r2SCAN+rVV10 run on Ba₂InIr [Cm] finished: E_form = -0.31 eV/atom
r2SCAN+rVV10 run on Y4PS [C2/m] finished: E_form = -1.38 eV/atom
r2SCAN run on ZrₓSn₁₋ₓO₂ (x = 0.95) [P2₁/c], chemically disordered alloy finished: E_form = -3.64 eV/atom
r2SCAN run on Cu₁₋ₓPtₓ (x = 0.254) [Fm3̄m], chemically disordered alloy finished: E_form = -0.10 eV/atom
r2SCAN run on Ga₂O₇Si₂ [P2₁/c] finished: E_form = -2.56 eV/atom
r2SCAN run on RuₓNi₁₋ₓSi (x = 0.5) [P2₁3], chemically disordered alloy (remark: Its Ni was calculated without spin, though such an ion may have a moment. In our three tests the state with spin was the lower, so these values may be a wrong state's) finished: E_form = -0.57 eV/atom
r2SCAN run on V₁₋ₓFeₓ (x = 0.25) [Im3̄m], chemically disordered alloy finished: E_form = -0.04 eV/atom
r2SCAN run on NbₓTa₁₋ₓC (x = 0.233) [Fm3̄m], chemically disordered alloy finished: E_form = -0.68 eV/atom